Computed values

PdNi2 (P-3m1), (10-11) surface, 8.8 Å film by DFT-PBEsol → density of states within about 0.2 eV of the Fermi energy 1.664 states/eV per atom, electron spin polarization in an energy window around EF -63.98 %, largest on-site spin moment 0.816 μB
hexagonal EuPdP (112̄0) (P6₃/mmc), 8.2 Å slab by DFT-r2SCAN → density of states within about 0.2 eV of the Fermi energy 1.434 states/eV per atom, electron spin polarization in an energy window around EF 65.67 %, largest on-site spin moment 6.769 μB
RhPt8Pd2 (C2/m), (100) surface, 20.3 Å film by WC → density of states within about 0.2 eV of the Fermi energy 1.847 states/eV per atom
monoclinic Sc₅Co (100) (C2/m), 20.3 Å slab by HSEsol → density of states within about 0.2 eV of the Fermi energy 0.882 states/eV per atom
hexagonal Y₃Rh₂Au₃ (P6̄2m) by DFT-PBEsol → density of states within about 0.2 eV of the Fermi energy 0.469 states/eV per atom, polycrystalline shear modulus in the Voigt-Reuss-Hill approximation 39.33 GPa, isotropic Young's modulus in the Voigt–Reuss–Hill (VRH) scheme 106.0 GPa, second-order elastic constant C11 175.8 GPa, second-order elastic constant C12 100.5 GPa, second-order elastic constant C13 90.35 GPa
tetragonal HfPd₂Ag (110) (P4/mmm), 7.2 Å slab by N12 (remark: doubtful) → density of states within about 0.2 eV of the Fermi energy 0.434 states/eV per atom
monoclinic TaSn₃S₈ (C2/m), two-dimensional (2D) nanosheet, number of layers: 2 by HSE06+D3(BJ) → density of states within about 0.2 eV of the Fermi energy 0.117 states/eV per atom
C40 TiSi₂ (0001) (P6₂22), 6.5 Å slab by DFT-HSE06 → density of states within about 0.2 eV of the Fermi energy 0.544 states/eV per atom
orthorhombic MoPAs (010) (Cmc2₁), 17.2 Å slab by DFT (LDA) → density of states within about 0.2 eV of the Fermi energy 0.310 states/eV per atom
tetragonal SrMnRhGe₂ (I4̄m2) by DFT-r2SCAN → density of states within about 0.2 eV of the Fermi energy 0.436 states/eV per atom, electron spin polarization in an energy window around EF 31.62 %, largest on-site spin moment 3.342 μB
hexagonal Ba₂Ag₃In₆ (101̄0) (P6̄2m), 14.9 Å slab by DFT-r2SCAN → density of states within about 0.2 eV of the Fermi energy 0.356 states/eV per atom
monoclinic Co₂Ge₃ (C2/c) by DFT-PBEsol → density of states within about 0.2 eV of the Fermi energy 0.452 states/eV per atom, polycrystalline shear modulus in the Voigt-Reuss-Hill approximation 63.97 GPa, isotropic Young's modulus in the Voigt–Reuss–Hill (VRH) scheme 165.5 GPa, VRH Poisson's ratio 0.294, polycrystalline longitudinal sound velocity 5.317 km/s, polycrystalline shear wave velocity 2.873 km/s
CoPt, (001)-cut slab, approx. thickness 7 Å, Ni instead of the outermost Pt by DFT-PBEsol → density of states within about 0.2 eV of the Fermi energy 1.667 states/eV per atom, electron spin polarization in an energy window around EF -77.96 %, largest on-site spin moment 1.764 μB
orthorhombic Sc₅ZrRu₆ (001) (Immm), 13.5 Å slab by DFT-PBEsol → density of states within about 0.2 eV of the Fermi energy 0.697 states/eV per atom
MnSn (P6/mmm), (10-10) surface, 12.3 Å film by HISS → density of states within about 0.2 eV of the Fermi energy 0.316 states/eV per atom, electron spin polarization in an energy window around EF -23.50 %, largest on-site spin moment 4.313 μB
Ti₆Bi₂N, (0001)-cut slab, roughly 14 angstroms thick, using the ordered phase's crystallographic axes by MGGAC → density of states within about 0.2 eV of the Fermi energy 1.039 states/eV per atom
trigonal BaYZn₂Ge₂ (P3̄m1) by optPBE-vdW → density of states within about 0.2 eV of the Fermi energy 0.601 states/eV per atom
Ti2GaN (R3m), (11-20) surface, 7.4 Å film by DFT-PBEsol → density of states within about 0.2 eV of the Fermi energy 0.782 states/eV per atom
tetragonal AgAl₆ (101) (I4/mmm), 8.6 Å slab by DFT-PBEsol → density of states within about 0.2 eV of the Fermi energy 0.420 states/eV per atom
Fe2Ir (Cmcm) by DFT-PBEsol (remark: not the ground state; doubtful) → density of states within about 0.2 eV of the Fermi energy 1.165 states/eV per atom, largest on-site spin moment 0.969 μB, electron spin polarization in an energy window around EF 2.78 %
monoclinic Ta₆Nb₅ (100) (C2/m), 11.7 Å slab by r2SCAN+rVV10 → density of states within about 0.2 eV of the Fermi energy 1.220 states/eV per atom
monoclinic Hf₄ZrC₂N₃ (110) (C2/m), 9.1 Å slab by r2SCAN+rVV10+SOC → density of states within about 0.2 eV of the Fermi energy 0.320 states/eV per atom
orthorhombic Ti₃W (001) (Cmcm), 6.6 Å slab by DFT-r2SCAN → density of states within about 0.2 eV of the Fermi energy 1.498 states/eV per atom
monoclinic La₅Ag₄ (010) (C2/m), 4.0 Å slab by DFT-HSE06 → density of states within about 0.2 eV of the Fermi energy 1.031 states/eV per atom
tetragonal RuAl₈ (101) (I4/mmm), 14.2 Å slab by DFT-r2SCAN → density of states within about 0.2 eV of the Fermi energy 0.406 states/eV per atom
Ti2Mo2N3 (I4/mmm), (100) surface, 4.2 Å film by DFT-r2SCAN → density of states within about 0.2 eV of the Fermi energy 0.676 states/eV per atom
NiFe₂Se₄, (001)-cut slab, approx. thickness 10 Å, Te instead of the outermost Se by DFT-r2SCAN (remark: doubtful) → density of states within about 0.2 eV of the Fermi energy 0.654 states/eV per atom, electron spin polarization in an energy window around EF -30.26 %, largest on-site spin moment 2.918 μB
cubic Ca₈Rh (111) (Fm3̄m), 12.7 Å slab by DFT-HSE06 (remark: doubtful) → density of states within about 0.2 eV of the Fermi energy 0.781 states/eV per atom
Ti2Rh3Cu (P-3m1), (10-10) surface, 7.4 Å film by r2SCAN+SOC → density of states within about 0.2 eV of the Fermi energy 0.734 states/eV per atom
Ru2O5 (C2/m), (100) surface, 7.7 Å film by DFT (LDA) → density of states within about 0.2 eV of the Fermi energy 0.593 states/eV per atom
trigonal HfZrVS₆ (P312) by DFT-PBEsol → density of states within about 0.2 eV of the Fermi energy 0.531 states/eV per atom, electron spin polarization in an energy window around EF 95.72 %, largest on-site spin moment 1.315 μB
rhombohedral Sr₂RhGa (112̄0) (R3m), 8.6 Å slab by DFT-PBEsol (remark: doubtful) → density of states within about 0.2 eV of the Fermi energy 0.597 states/eV per atom